DFT results

Crystal, Space group, Case, Functional, Calculated band gap [eV]
Co2NiAl4, No. 160, -, DFT (r2SCAN), 0.00
In4B4P2Sb3As3, No. 42, -, MS2, 0.00
MgS2, Pa-3, "(001) surface, 15.2 Å film", hybrid DFT (HSE06), 3.52
gallium antimonate, No. 30, -, SCAN, 1.93
Sr4PbO6, No. 167, -, MS2, 2.32
Sc3Pd2Al3Ga, P-6, -, DFT (PBEsol), 0.00
ordered GaTe0.625Se0.25S0.125, No. 6, -, PBEsol0, 1.73
MoNiSi, Pnma, -, DFT (PBEsol), 0.00
AuInTe2, No. 49, "ultrathin sheet, 2-layer stack", TASK, 1.88
thallium(I) astatide, No. 225, "(001) surface plane, d_slab = 3.5 Å", hybrid DFT (HSE06), 2.87
Rb2TeBr4I2, No. 87, -, DSH, 3.04
Pt2Cu13, No. 2, "(010) surface plane, d_slab = 10.7 Å", hybrid DFT (HSE06), 0.00
ordered Mg0.5Hg0.5Se, No. 8, "(010) surface plane, d_slab = 10.7 Å", hybrid DFT (HSE06), 2.17
Sr2NbO4, I4/mmm, "(100) surface, 4.0 Å film", hybrid DFT (HSE06), 0.00
Co4Cu3, R-3m, -, DFT (PBEsol), 0.00
Ag2HgGeSe3Te, No. 8, "(010) surface plane, d_slab = 8.4 Å", HSE12, 2.22